Simulation summary

With WC, we obtain for a (010)-oriented surface of As3Ga2In (No. 44) (film 18.7 angstroms in thickness) a calculated direct band gap of 0.500 eV.
Calculations on a Pb_{Ti} center (next to 2 C and 4 N) in CNTi2 (No. 59) (Pb doping level: 6.25%) with AM05 yield a mean density of states in a window of roughly ±0.4 eV centred on EF of 0.314 states/eV per atom.
With PBEsol, we obtain for a Se_{S}× center (site 3 of 3) in HgS3Se2Zn4 (No. 8) (supercell of 30 atoms) a calculated max. energy gap near EF of 0.207 eV and a calculated energy separation between the highest filled and lowest empty states of 0.207 eV.
With PBEsol, we obtain for a (0001)-oriented surface of ilmenite nickel(II) titanate (No. 148) (film 18.1 angstroms in thickness) (remark: not the ground state) a mean nearest-neighbour (NN) spacing of 1.888 Å, a separation of the film's two opposite outermost atomic planes of 15.95 Å and a minimum interatomic distance of 1.788 Å.